Formula; Case; Functional; Remark; a_iso(³⁵Cl) [MHz]; Anisotropic HFCC b for ³⁵Cl (A∥ = a_iso + 2b) [MHz]
monoclinic zirconia; Cl_O-Ca_Zr, charge -2, spin 1/2, on the O site with 3 Zr at a mean 2.09 Å, about C1 symmetry, nucleus: Cl with 2 Zr at 2.44 to 2.47 Å, 3 O at 2.62 to 2.78 Å and 1 Ca at 2.66 Å, part of the defect, 2.47 Å from the atom with the most spin; DD-PBE0 on HSE06 geometries; the isotropic part lacks core polarization; -2.09; -0.36